Calculated properties

| Compound | Space group | Case | Functional | Result |
|---|---|---|---|---|
| AsGaInP | No. 25 | uniaxial [001] strain of -1.2% | PBEsol | energy relative to the unstrained cell 0.788 meV/atom; uniaxial stress, positive in tension -0.787 GPa |
| B1 magnesium selenide | - | uniaxial [001] strain of +1.2% | r2SCAN | energy relative to the unstrained cell 0.929 meV/atom; uniaxial stress, positive in tension 1.218 GPa |
| zinc-blende AlAs | F-43m | -3% uniaxial strain along [110] | CHGNet 0.3.0 (machine-learned potential) | energy relative to the unstrained cell 1.201 meV/atom; uniaxial stress, positive in tension -0.679 GPa |
| B4LuY3 | No. 8 | (001)-plane biaxial strain: +1.6%, cell clamped out of plane | MACE-MPA-0 (machine-learned potential) | energy relative to the unstrained cell 6.614 meV/atom; mean in-plane stress, positive in tension 3.553 GPa |
| Hf2SnSb3 | P-4m2 | +0.75% biaxial strain in the (100) plane | PET-OMAD-S (machine-learned potential) | energy relative to the unstrained cell 1.146 meV/atom; mean in-plane stress, positive in tension 1.050 GPa |
| Pb2SeSn2Te3 | No. 160 | biaxially strained by -0.5% in the (0001) plane | MACE-MPA-0 (machine-learned potential) | energy relative to the unstrained cell 0.264 meV/atom; mean in-plane stress, positive in tension -0.255 GPa |
| Ag2GeMgSe4 | No. 82 | uniaxial [100] strain of +0.8% | PBEsol | energy relative to the unstrained cell 0.129 meV/atom; uniaxial stress, positive in tension 0.205 GPa |
| AlAs6In5 | No. 156 | uniaxial [1-100] strain of -0.75% | r2SCAN | energy relative to the unstrained cell 0.398 meV/atom; uniaxial stress, positive in tension -0.618 GPa |
| ordered Mg0.5Zn0.5O | No. 115 | biaxially strained by +1% in the (001) plane | PBEsol | energy relative to the unstrained cell 0.631 meV/atom; mean in-plane stress, positive in tension 0.904 GPa |
| AsB4P2Sb | No. 115 | uniaxial [001] strain of -1.5% | r2SCAN | energy relative to the unstrained cell 2.647 meV/atom; uniaxial stress, positive in tension -4.034 GPa |
| GaN3Sc2 | No. 139 | biaxially strained by +2% in the (001) plane | MACE-MPA-0+D3(BJ) (machine-learned potential) | energy relative to the unstrained cell 8.250 meV/atom; mean in-plane stress, positive in tension 5.871 GPa |
| Al2CO | P-4m2 | +3% biaxial strain in the (001) plane | PBEsol | energy relative to the unstrained cell 12.75 meV/atom; mean in-plane stress, positive in tension 6.153 GPa |
| Hg4Se2Te3Zn | No. 44 | applied [001]–[010] shear of +3% | HSEsol | energy relative to the unstrained cell 2.064 meV/atom; shear stress 0.730 GPa |
| orthorhombic lanthanum orthotantalate | - | biaxially strained by -1.5% in the (100) plane | PBEsol | energy relative to the unstrained cell 4.126 meV/atom; mean in-plane stress, positive in tension -3.321 GPa |
| alpha-ditantalum carbide | No. 164 | biaxially strained by +0.8% in the (11-20) plane | MACE-MPA-0 (machine-learned potential) | energy relative to the unstrained cell 3.047 meV/atom; mean in-plane stress, positive in tension 4.345 GPa |
| Mg4N6NbTa | No. 8 | (100)-plane biaxial strain: +2.4%, cell clamped out of plane | PET-OMAD-S (machine-learned potential) | energy relative to the unstrained cell 12.03 meV/atom; mean in-plane stress, positive in tension 5.859 GPa |